Calculations on PdNi2 intermetallic in C2/c (+1.6% equibiaxial strain in (010), other strain components zero) with PW91 yield a net magnetic moment μ of 0.6 Bohr magnetons per atom.